Simulation summary

SrNiN (Pnma) | DFT (r2SCAN) | net magnetic moment 0.11 μB/atom
Ti₆FeRu (I4/mmm, no. 139) | DFT (r2SCAN) | net magnetic moment 0.00 μB/atom
CrTiF₆ (C2/m, no. 12) | r2SCAN+U | net magnetic moment 0.50 μB/atom
AmI₃O₉ (P2₁/c, no. 14) | DFT (r2SCAN) | net magnetic moment 0.46 μB/atom
Gd₂RuB₆ (Pbam, no. 55) | DFT (r2SCAN) | net magnetic moment 1.56 μB/atom
NbSeS (R3m, no. 160) | r2SCAN+rVV10 | net magnetic moment 0.00 μB/atom
Ba2AlNpTe5 (Cmc21) | r2SCAN+rVV10 | net magnetic moment 0.00 μB/atom
Na₇USe₆ (R3, no. 146) | r2SCAN+rVV10 | net magnetic moment 0.00 μB/atom
LiPuRuRh (F4̄3m, no. 216) | DFT (r2SCAN) | net magnetic moment 1.00 μB/atom
SrNi₆P₂ (Cmmm, no. 65) | DFT (r2SCAN) | net magnetic moment 0.20 μB/atom
Sr2ScIrO6 (C2/m) | DFT (r2SCAN) | net magnetic moment 0.20 μB/atom
MgCoNi (Amm2, no. 38) | DFT (r2SCAN) | net magnetic moment 0.66 μB/atom
Fe2InBr6Cl2 (P1) | r2SCAN+U+rVV10 | net magnetic moment 0.00 μB/atom
Ca₃Al (Cmcm, no. 63) | DFT (r2SCAN) | net magnetic moment 0.06 μB/atom
LaHfSe3 (C2/m) | r2SCAN+rVV10 | net magnetic moment 0.00 μB/atom
Ti₈Bi (I4/mmm, no. 139) | DFT (r2SCAN) | net magnetic moment 0.00 μB/atom